{"compound": "SrZn₂Ge₂", "space_group": "P4/nmm", "method": "r2SCAN", "unscreened Drude plasma energy [eV]": 5.14, "lowest principal unscreened plasma frequency [eV]": 1.63, "lowest plasmon energy [eV]": 13.48, "solar-weighted absorptance of an optically thick sample [%]": 44, "T_vis of a 10 nm film [%]": 21, "spectral width of the hyperbolic regime [eV]": 0.51}